DFT results

Q: What does r2SCAN with semicore states give for an O atom (bonded to 2 In, 1 Ga and 1 Zn at 1.99 to 2.20 Å) in a-InGaZnO4 cooled at a rate of 270 × 10¹² K/s (quenched sample no. 8, free of defects) (remark: such values missed their lab check; a learned potential made the glass)?
A: The ¹⁷O quadrupole coupling C_Q (eQV_zz/h) is -2.55 MHz.